Mg2Cd3Se5 [I-4m2]
functional: PBEsol
softest optical mode frequency at q = 0 (negative if unstable): 34.66 cm^-1

BeCN2 [I-4m2], +4.5% (001) biaxial strain, out-of-plane dimension fixed
functional: HSE06
theoretical direct band gap: 5.472 eV